When the elementary step cyclo[C(CH2)CCHCHCH]* → cyclo[C(CH)CCHCHCH]* + H* over Si-terminated PtSi(011) (lattice parameters b < a < c) is calculated with optB88-vdW//rev-vdW-DF2 (remark: not checked against measurements), the reaction energy at infinite separation of the adsorbed species is -0.16 eV. When a supported Ni_5 cluster on a single layer of WS2 (lowest total energy among the structures sampled, no cluster-surface reaction) is calculated with DFT (PBEsol) (remark: the same calculation in r2SCAN+rVV10 missed its lab check), the −E_form per atom of the adsorbed cluster, relative to isolated adatoms (positive = stable) is 0.16 eV, the energy cost of splitting off one atom as an isolated adatom is 0.27 eV, the E/atom above the bulk metal is 1.50 eV, the energy released per atom on forming the adsorbed cluster from free gas-phase atoms (positive if exothermic) is 3.96 eV and the fragmentation energy into adsorbed clusters of 3 and 2 atoms is 0.35 eV. When Co on W's site in WC (P-6m2) (rich limits set by the pure elements or spontaneous vacancies, ignoring other compounds) is calculated with PBEsol on r2SCAN geometries (remark: not checked against measurements), the heat of solution of bulk cobalt at the W-rich limit is 2.69 eV and the heat of solution of bulk cobalt at the C-rich limit is 2.20 eV. When amorphous indium gallium oxide (3:1 In:Ga) with one O replaced by Cl (O site originally coordinated by two Ga (1.81, 1.99 Å) and one In (2.10 Å), Fermi level at the CBM, referenced to ½Cl2 and ½O2) is calculated with HSE06 hybrid DFT (remark: a learned potential made the glass; not checked against measurements; one site in one model), the defect formation energy, q = +1 is 2.21 eV. We ran r2SCAN+rVV10 on a 4-atom Au cluster on bare monoclinic HfO2(-111) (lowest heaped or upright form) and found that its minimum Au-Au interatomic distance in the cluster is 2.51 Å, its d_min(O_surf) is 2.06 Å, its net atomic charge summed over the cluster, Bader method is -0.18 e, its cluster net spin magnetic moment from Hirshfeld analysis is 0.0 μB and its cluster–substrate binding energy excluding the relaxation of the detached cluster (positive = bound) is 3.90 eV. When oxygen-doped wurtzite Al0.67Sc0.33N (12.5% of the anion sites) with 4.17% compensating cation vacancies (unstressed, disorder represented by a single Al30Sc16N42O6 quasirandom cell) is calculated with r2SCAN meta-GGA (remark: the same calculation in r2SCAN+rVV10 missed its lab check), the electromechanical coupling coefficient k_t² is 20.3 %. When initially clean Al(111) after adsorption of 7.3 H atoms per nm² (0.83 nm² surface cell) is calculated with r2SCAN+rVV10 (remark: a rebuilt layer, which a real surface needn't reach), the initial mean Bader charge of surface Al later bonded to 1 added H is 0.01 e, the average Bader charge on surface Al atoms with 1 added H, after surface modification is 0.43 e, the starting mean length of the surviving Al–Al back bonds at surface Al to which 1 added H will be bonded is 2.834 Å and the ⟨d(Al–Al)⟩ of the intact back bonds after modification for surface Al bonded to 1 of the added H atoms is 2.839 Å. We ran harmonic transition-state theory on RPBE//rev-vdW-DF2 on the reaction CH3N(CH2)CHO* → CH3NCHO* + CH2* on Cu(111) and found that its log10 of the forward rate constant in s⁻¹ at 200 °C is -0.9, its log10 of the forward rate constant in s⁻¹ at 300 °C is 1.5, its log10 of the forward rate constant in s⁻¹ at 400 °C is 3.3 and its log10 kb (s⁻¹ per site, unit coverages) at 300 °C is 3.9. When the initial uptake of bis(ethylcyclopentadienyl)ruthenium after the inhibitor (diethylamino)trimethylsilane (100 Pa; a full layer wherever it stays) on bare Cu(111) surface versus a methylated amorphous SiO2 surface used to model SiOCH, with 2.8 Si-CH3 and 1.4 OH per nm² (precursor gas at 10 Pa) is calculated with transition-state theory on optB88-vdW//r2SCAN+rVV10 (no better than guessing on published processes) (remark: r2SCAN+rVV10 missed its lab check on sticking probabilities; first steps on ideal surfaces, not a film's selectivity; one patch of a glass that a learned potential made; the limits are for a further step that takes 1 s or no time; the slab may have a lower form; this approach missed its lab check on selectivity; uptake on Cu(111) may be too high), the minimum log10 ratio of the uptake rate on Cu(111) to that on SiOCH at 150 °C is 18.2, the minimum log10 ratio of the uptake rate on Cu(111) to that on SiOCH at 250 °C is 13.8, the minimum log10 ratio of the uptake rate on Cu(111) to that on SiOCH at 350 °C is 11.3, the log10(uptake rate on Cu(111) / uptake rate on SiOCH) at 150 °C, upper limit is 23.2, the log10(uptake rate on Cu(111) / uptake rate on SiOCH) at 250 °C, upper limit is 17.2 and the log10(uptake rate on Cu(111) / uptake rate on SiOCH) at 350 °C, upper limit is 14.1. When SiCl3N(C(CH3)(NCH3))(CH3)* → SiCl2N(C(CH3)(NCH3))(CH3)* + Cl* on the Ni-terminated δ-Ni2Si(100) surface (b < a < c) is calculated with harmonic transition-state theory on optB88-vdW//rev-vdW-DF2 (remark: the same calculation in rev-vdW-DF2 missed its lab check on barriers; a lower, chelated state may have been missed; DFT didn't follow the whole path), the log10 of the forward rate constant in s⁻¹ at 200 °C is 7.7, the log10 of the forward rate constant in s⁻¹ at 300 °C is 8.4 and the log10 of the forward rate constant in s⁻¹ at 400 °C is 8.8. When the C_{N}–H_{i} pair in N2OSi2 (Cmc21, #36) (charge -1, spin 1/2, about C1 symmetry, nucleus: Si with 1 O at 1.63 Å, 2 N at 1.73 to 1.75 Å and 1 C at 1.77 Å, 2.65 Å from the atom with the most spin) is calculated with HSE06 hybrid DFT (remark: this charge is never the stable one; the isotropic part lacks core polarization), the isotropic hyperfine constant a(²⁹Si) is 9.82 MHz and the A_dip(²⁹Si) (A∥ = A_iso + 2A_dip) is -2.61 MHz. When the gas-phase dissociative electron attachment e⁻ + GaHMeCl → GaHCl⁻ + CH3 is calculated with r2SCAN-D4//ωB97X-D3(BJ) (remark: not checked against measurements), the thermodynamic threshold energy at 0 K is 1.10 eV. When the reaction CHC(O)O* → CC(O)O* + H* on Mo(110) is calculated with r2SCAN+rVV10//rev-vdW-DF2 (remark: the same calculation in rev-vdW-DF2 missed its lab check), the forward activation barrier from the adsorbed reactant is 0.71 eV. We ran HSE06 on r2SCAN geometries on a Ga atom (bonded to 4 O; to 5 O without the defect; 2.96 Å from the defect) at an O vacancy holding one H (charge -1; as H on metal; the missing O was bonded to 2 In and 1 Ga; nearest metals Zn at 1.5 Å, In at 1.9 Å, Zn at 2.1 Å, Zn at 2.6 Å and Ga at 3.0 Å) in a-InGaZnO4 (cooling rate 270 K/ps) (remark: such values missed their lab check; a learned potential made the glass; metals trap two of the electrons, and in HSE06 such forms are almost never as stable as charge +1; includes a lasting rearrangement of the glass) and found that its ⁷¹Ga quadrupole coupling C_Q (eQV_zz/h) is 14.2 MHz. We ran ωB97M(2)//PBE0-D3(BJ) on the gas-phase reaction Si(CH3)3(OH) → Si(CH3)2(O) + CH4 (remark: the same calculation in ωB97M-V missed its lab check on main-group barriers) and found that its ΔH‡ at 298 K for one step is 262.6 kJ/mol. When Mg-doped polar orthorhombic ZrO2 (Pca2₁) with Mg on 3.12% of cation sites and charge-compensating vacancies on 1.56% of O sites ((001) film, +3% biaxial strain, Zr31MgO63 SQS cell, single domain, axis 1 = long axis, axis 3 ∥ P (fluorite reference)) is calculated with DFT-LDA (remark: not checked against measurements), the C11 is 233 GPa, the C22 is 339 GPa, the C33 is 322 GPa, the C23 is 104 GPa, the C13 is 74 GPa and the C12 is 61 GPa. We ran ωB97M-V/SMD//B3LYP-D4 on the aqueous cleavage of the Si-O bond of Si(OH)2(O⁻)-OSiH3 (a cluster model of SiO2 in an alkali) by water (associative reaction in pure water with 3 more waters included explicitly) (remark: this method missed its lab check) and found that its Gibbs free energy barrier at 25 °C (largest rise from the reactants or any preceding minimum) is 52.0 kJ/mol and its log10 of the pseudo-first-order Eyring rate constant per bond in s⁻¹ at 25 °C in pure water is 3.7. We ran RPBE on rescaled PBEsol geometries on the A-type step on the (111) surface of Ir (Fm-3m, #225) (vicinal model: unreconstructed (335), single-height steps, terrace width = 8.6 Å) (remark: such dipoles came out smaller than the few measured ones) and found that its dipole moment per step-edge period μ_step (positive for a work function decrease) is 0.120 D. When the elementary step MoO(NH3)Cl* → MoO(NH2)Cl* + H* on β-Mo2N(001) (Mo/N termination) is calculated with harmonic transition-state theory on optB88-vdW//rev-vdW-DF2 (remark: the same calculation in rev-vdW-DF2 missed its lab check on barriers), the log10 of the forward rate constant in s⁻¹ at 200 °C is 1.9, the log10 of the forward rate constant in s⁻¹ at 300 °C is 3.7, the log10 of the forward rate constant in s⁻¹ at 400 °C is 5.0 and the log10 kb (s⁻¹ per site, unit coverages) at 300 °C is -0.8. When an O atom (bonded to 4 Zn; 2.53 Å from the defect) at an O vacancy holding one H (charge -1; as H on metal; the missing O was bonded to 4 Zn; nearest metals Zn at 1.5 Å, Zn at 1.7 Å, In at 2.1 Å, Zn at 2.7 Å and Zn at 3.3 Å) in amorphous mixed oxide of indium, gallium and zinc in the atomic proportions 1:1:4 is calculated with r2SCAN meta-GGA (remark: not checked against measurements; a learned potential made the glass; it may ionize in a larger cell; metals trap two of the electrons, and in HSE06 such forms are almost never as stable as charge +1; without the cell's charged background, about 0.2 eV higher per unit of positive charge; with the core hole its sign may differ), the initial-state chemical shift of the O 1s binding energy from its mean in the defect-free film is -0.24 eV and the initial-state O 1s core-level binding energy shift relative to the same atom in the defect-free structure is -0.21 eV. When the reaction Mo(NMe2)4 → C8H23MoN4* + H* (by C-H scission, on the surface's metal atoms; Mo(NMe2)4 = tetrakis(dimethylamido)molybdenum) at a full inhibitor layer of bis(dimethylamino)dimethylsilane (bound by SiMe2(NMe2)2 → SiC4H12N* + C2H6N*; 1.1 per nm²), less one molecule per cell, on clean TiN(100) surface (surface cell area 1.78 nm², p = 10 Pa) is calculated with transition-state theory on rev-vdW-DF2//r2SCAN+rVV10 (remark: not checked against measurements; with estimated vibrations), the activation energy for reaction out of the adsorbed state from the Arrhenius equation at 250 °C is 2.19 eV, the log10 of the rate constant from the adsorbed state in s⁻¹ at 250 °C is -8.0, the base-10 logarithm of the reverse rate coefficient in s⁻¹ at 250 °C is -4.3 and the decadic logarithm of the reaction probability per incident molecule at 250 °C is -7.2. We ran transition-state theory on ωB97M-V//PBE0-D3(BJ) on the gas-phase reaction InMe2(iBu) → InHMe2 + Me2C=CH2 (remark: not checked against measurements) and found that its log10 of the first-order rate coefficient at the high-pressure limit, in s⁻¹, at 200 °C is -2.7, its log10 of the first-order rate coefficient at the high-pressure limit, in s⁻¹, at 300 °C is 0.0 and its log10 of the first-order rate coefficient at the high-pressure limit, in s⁻¹, at 400 °C is 1.9. We ran PBE0-D3(BJ) on gaseous PbMe4 and found that its Pb-C internuclear separation (center-ligand) is 2.225 Å, its IAO net atomic charge on the central lead atom is 1.04 e and its q(Pb) of the central atom from Bader analysis is 1.20 e. When cobalt diffusing by the vacancy mechanism in AlCTa2 (P63/mmc, #194) (Al-site substitutional–vacancy pair, vacancy also on the Al site) is calculated with RPBE on r2SCAN geometries (remark: the same calculation in r2SCAN missed its lab check; a lower path may be missing), the activation energy for diffusion with a frozen-in vacancy concentration is 0.79 eV.